DFT results

* underdense amorphous InGaZnO$_4$ of density 5.53 g/cm³, O atom (bonded to 2 In and 2 Zn; 2.90 Å from the defect) at interstitial H (charge +1; as a hydroxyl; nearest metals Ga at 2.4 Å, In at 2.7 Å, Ga at 2.8 Å, Zn at 2.9 Å and Ga at 2.9 Å): r2SCAN meta-GGA (remark: such values missed their lab check; a learned potential made the glass) C_Q (e²qQ/h) of ¹⁷O -4.13 MHz, quadrupolar asymmetry parameter η$_Q$ 0.29
* bixbyite In2O3 (Ia-3), interstitial H next to interstitial O, charge +1, C1 symmetry: HSE06 at r²SCAN's lattice shortest H–O bond length at the defect (80-site supercell, single k-point) 1.013 angstrom, H···O distance from the defect's H to the nearest acceptor it faces (80-site supercell, single k-point) 1.475 angstrom, O–H bond distance (2nd shortest at the defect center) in a 80-site supercell with single-k-point sampling 1.475 angstrom
* bare monoclinic HfO2(-111), surface O atom (bonded to 2 Hf, and to Mo of the adsorbate; 0.2 Å above the adsorbate-free surface's top heavy atom) beside reacted MoF6 (split into F5Mo (on Hf and O) and F (on Hf)), coverage 0.76 per nm²: r²SCAN ΔSCF on r²SCAN+rVV10 geometries (remark: its lab check passed, but had no case like this; other products may be lower; less sure, as electrons probably drifted into a level that the hole pulls down) O 1s BE (vs. E$_{vac}$ of the adsorbate-free surface, one-point calibration to experiment) 537.11 eV, O 1s BE shift from the substrate signal 1.63 eV, final-state relaxation term in BE(O 1s) − BE(substrate O 1s) -0.13 eV
* reaction Ru(C2H5)(Cp)* → Ru(C2H5)* + (Cp)* on Ru(10-15): rev-vdW-DF2 (remark: this method puts whole depositions too far uphill) reaction energy with each species adsorbed separately -0.44 eV